First-principles data

HSE06 on r2SCAN+rVV10 geometries predicts that a 180° domain wall on the (100) plane of Pca2_1 ZrO₂ (with the tetragonal pattern reversed and the polar layers in register, at +1% biaxial strain across the polar axis) (remark: not checked against measurements) has a domain wall energy per unit area of 343.1 mJ/m² and a barrier for the whole wall to move one step with oxygen crossing the cation plane of 21.1 mJ/m².
PBEsol predicts that a 180° domain wall on the (010) plane of Pca2_1 HfO₂ (with the tetragonal pattern reversed and the polar layers in register, which is locally Pbca, strained across the polar axis by -3% along a and 0% along b) (remark: not checked against measurements) has a domain wall energy per unit area of -50.2 mJ/m², a barrier for the whole wall to move one step, with oxygen staying in its cation tetrahedron of 427.7 mJ/m² and a polarization change across the domain wall, O staying in its cation tetrahedron of 117.0 μC/cm2.